{"compound": "hcp Ru asymmetric 70° GB (10 -6 -4 1)/(8 -6 -2 -9) with interstitial C", "system": "site ranked 59 of 94 by stability with a machine-learned interatomic potential (1 = most stable), 0.99 solute atoms/nm²", "method": "RPBE", "remark": "not checked against measurements", "segregation energy from its most stable site in bulk Ru (negative if bound) [eV]": -0.06}